First-principles data

We ran EAM (force field) on CoNi₂Cu (No. 160) and found that its lowest optical phonon at the zone centre (negative if imaginary) is 94.89 cm⁻¹.
In experiments on NaFeO2 (β, Pna21), the ordered moment is 4.2 μB (for Fe, 290 K). We ran SCAN on gamma-sodium ferrite (initial structure: P41212) (remark: not the ground state) and found that its largest spin moment on one atom is 4.084 μB.
We ran PBE+U on FeAl₄O₇ (No. 63) and found that its lattice constant a is 12.78 Å, its lattice constant b is 7.377 Å and its lattice constant c is 6.016 Å.
When Ga₃Al₂BN₆ (No. 156) is calculated with DFT (PBE), the mean electron mass is 0.26 m_e.